Computed values

r²SCAN run on TiNi₂Al₃ in P3̄m1, trigonal finished: calculated density = 5.091 g/cm^3, mean nearest-neighbour (NN) spacing = 2.495 angstrom, a = 4.146 angstrom, c lattice constant = 5.394 angstrom, ⟨dNN⟩ (Ti site, 8-fold coordination) = 2.736 angstrom
r²SCAN run on NaTlS in P3m1, trigonal finished: calculated density = 5.247 g/cm^3, mean nearest-neighbour (NN) spacing = 2.771 angstrom, a = 4.090 angstrom, c lattice constant = 5.669 angstrom, ⟨dNN⟩ (Na site, 3-fold coordination) = 2.733 angstrom